V4N3 (I4/mmm), Ti substituting for V (5-fold site), 1 in 20 by r2SCAN+rVV10 => substitution energy E_sub -1.24 eV
PdPt2F9 (P321, trigonal) by vdW-DF-cx (remark: doubtful: it relaxed to a cell whose proportions differ from the given one's by over 8%) => mean density of states in a window of roughly ±0.4 eV centred on EF 0.505 states/eV per atom
K2NiF4-type C2S, substitutional Au on the Ca site, substituted fraction x = 1/10 by r2SCAN meta-GGA => net spin magnetisation per cell 0.999 Bohr magnetons, maximum site-projected spin moment 0.427 Bohr magnetons
FeCo4Ni4(001) slab (I4/mmm, tetragonal), 6.9 Å thick by rev-vdW-DF2 (remark: doubtful: it includes the strain energy of another functional's geometry) => surface energy σ 2.78 J m-2
CrRh3 (I4/mmm) by MACE-MPA-0 (machine-learned potential) => V/N 13.8 Å3/atom
TaIrNiZn (I-4m2), Pt substituting for Ir, 1 in 8 by r2SCAN meta-GGA => lattice parameter a 3.913 angstrom, length of lattice vector c 7.267 angstrom, avg. dopant–NN distance (12 neighbors) 2.714 angstrom, ΔV_atom/V_atom 0.348 %
alpha-polonium(311) slab, 6.0 Å thick by r2SCAN+D3(BJ) => WF 4.67 eV
WPt2(010) slab (Immm, orthorhombic), 9.9 Å thick by r2SCAN meta-GGA => WF 5.09 eV